DFT results

hybrid DFT (HSE06) gives the CrSbS$_3$(001) surface (space group No. 62) (12.5 Å film) a net moment of 0.60 μB per atom.
HSE06+SOC gives the KMnCl$_3$(100) surface (space group No. 127) (3.4 Å film) (remark: not the ground state) a net moment of 1.00 μB per atom.
DFT (LDA) predicts that the Mg$_2$TiAu$_3$(101) surface (space group No. 123) (9.1 Å film) has a net moment of 0.00 μB per atom.
LDA (VWN) gives MnAu$_3$ (space group No. 194) (remark: not the ground state) a net moment of 1.07 μB per atom.
DFT (PBEsol) predicts that the (101) surface of Co4PdAl5 (space group P4/mmm) (5.5 Å film) has a net moment of 0.30 μB per atom.
r2SCAN+rVV10 gives the CsMnVCl$_6$(11$\bar{2}$0) surface (space group No. 149) (9.5 Å film) a net moment of 0.78 μB per atom.
optPBE-vdW predicts that RaCrS2 (space group P4/nmm) has a net moment of 1.00 μB per atom.
hybrid DFT (HSE06) predicts that the Mn$_2$RuSn(110) surface (space group No. 216) (6.4 Å film) has a net moment of 2.01 μB per atom.
HSE12s predicts that the MnRh$_6$Al$_5$(010) surface (space group No. 65) (12.6 Å film) has a net moment of 0.43 μB per atom.
hybrid DFT (HSE06) predicts that the (11-20) surface of PtCoGe (space group P3m1) (4.0 Å film) has a net moment of 0.68 μB per atom.
hybrid DFT (HSE06) predicts that the MnRuNiAl(110) surface (space group No. 216) (4.1 Å film) has a net moment of 1.12 μB per atom.
DFT (r2SCAN) gives Mg$_4$Sc$_4$CoNi (space group No. 65) a net moment of 0.15 μB per atom.
DFT (LDA) gives MnCoFe2Pt4Pd2Ni2 (space group Pm) a net moment of 1.09 μB per atom.
DFT (r2SCAN) gives the Ni$_2$Cu(101) surface (space group No. 141) (10.3 Å film) a net moment of 0.42 μB per atom.
BLYP gives the post-perovskite CaIrO$_3$(110) surface (9.0 Å film) (remark: doubtful) a net moment of 0.00 μB per atom.
hybrid DFT (HSE06) gives a thin film exposing the (110) face of RhNiAl$_2$ (about 12 Å thick, with Co for the outermost Al) a net moment of 0.60 μB per atom.